First-principles data

Task: estimate the OFR2 result for orthorhombic YNbN2 in Pnma (remark: doubtful: it includes the strain energy of another functional's geometry).
Answer: energy of formation -1.67 eV/atom

Task: estimate the MACE-MPA-0 (machine-learned potential) result for the orthorhombic AuAg(001) surface in Pmma (10.0 Å thick).
Answer: surface energy 0.64 J/m2